Computed values

Q: What does mBJ give for Ta2O5 in Cmmm (remark: doubtful)?
A: The conduction-band effective mass is 0.54 m_e.

Q: What does GGA-PBE give for Ir2PtCuAl4 in Pm?
A: The E_form is -0.52 eV per atom.